First-principles data

According to PBEsol, RhZn2Ga in P4/mmm has a formation energy of -0.32 eV atom⁻¹.
According to rVV10, Zr3S5Te in P31m has a formation energy of -1.55 eV atom⁻¹.
At the BLYP level, RuCoNi2Si8 in P4/mmm shows a formation energy of -0.16 eV atom⁻¹.
At the MS-PBEl level, Cd3PClI2 in Pm shows a formation energy of -0.52 eV atom⁻¹.
At the optB86b-vdW level, PtNiAl2 in I-4m2 shows a formation energy of -0.77 eV atom⁻¹.
At the PET-OMat-S (machine-learned potential) level, RbTlInNbTe4 in I222 shows a formation energy of -0.47 eV atom⁻¹.
At the LDA level, TiWC in Cm (remark: doubtful: it includes the strain energy of another functional's geometry) shows a formation energy of -0.52 eV atom⁻¹.
According to LDA, Ru2CoAl3 in P4/mmm has a formation energy of -0.65 eV atom⁻¹.
At the vdW-DF-cx level, HfZrSi2As2 in P4mm shows a formation energy of -0.80 eV atom⁻¹.
According to PET-OMat-S (machine-learned potential), EuMg6In2 in P4/mmm has a formation energy of -0.14 eV atom⁻¹.
According to rev-vdW-DF2, Zr2NbN3 in P-3m1 (remark: doubtful: it includes the strain energy of another functional's geometry) has a formation energy of -1.70 eV atom⁻¹.
At the LDA level, MgCd2Se3 in P3m1 shows a formation energy of -0.76 eV atom⁻¹.